First-principles data

Q: What does SCAN+rVV10 give for PdAuSnBi (P3m1) (remark: doubtful: it includes the strain energy of another functional's geometry)?
A: The E_form is -0.25 eV atom⁻¹.

Task: estimate the r2SCAN+SOC result for Ba2SnBi2 (P4/mbm) (remark: doubtful: it includes the strain energy of another functional's geometry).
Answer: E_form -0.81 eV atom⁻¹

Task: estimate the DFT-r2SCAN result for Nb₄N₅ (I4/m).
Answer: E_form -1.29 eV atom⁻¹

Q: What does PET-OMAD-S (machine-learned potential) give for CaPd₂GeSi (I4mm)?
A: The E_form is -0.80 eV atom⁻¹.